Simulation summary

| compound | symmetry | theory | volume [Å³/atom] |
|---|---|---|---|
| ZrRuO4 | P21/c | r²SCAN | 11.2 |
| ScTi$_3$N$_5$ | Cm, No. 8 | r²SCAN+rVV10 | 10.8 |